Calculated properties

Calculations on the 180° domain wall on the (110) plane in tetragonal BaTiO3 (at -1.5% biaxial strain across the polar axis) with r2SCAN+rVV10 yield a mean bond length d_av of Ba away from the domain wall of 2.825 Å, a mean bond length d_av of Ti away from the domain wall of 2.001 Å, a ⟨d(Ba)⟩ at the DW of 2.824 Å, a ⟨d(Ti)⟩ at the DW of 2.000 Å, an average bond distance around Ba in the transition state of domain-wall migration of 2.823 Å and an average bond distance around Ti in the transition state of domain-wall migration of 1.998 Å.